Calculated properties

compound; space group; case; method; remark; EA [eV]
MgCs2Br4 (100) surface; I4/mmm, tetragonal; d_slab = 10.7 Å; GGA-PBEsol; -; 2.0
Cd3PbSe2Te2 (010) surface; Amm2, orthorhombic; d_slab = 10.1 Å; GGA-PBEsol; -; 3.7
RbICl (100) surface; P-1, triclinic; d_slab = 13.7 Å; GGA-PBEsol; -; 3.4
Ag2SrLi2P2 (10-11) surface; R-3m, rhombohedral; d_slab = 7.4 Å; r²SCAN; -; 3.0
MgSb2F8; -; neutral F vacancy (site 3 of 3) in a sheet, 33-atom cell; HSE06; doubtful; 3.4
Cu2GeS3 (100) surface; Imm2, orthorhombic; d_slab = 9.4 Å; GGA-PBEsol; -; 4.9
Mg2GeSiO6 (010) surface; P21/c, monoclinic; d_slab = 5.0 Å; MS0; -; 3.0
CdPb5S6 (100) surface; C2/m, monoclinic; d_slab = 10.1 Å; HISS+SOC; -; 4.4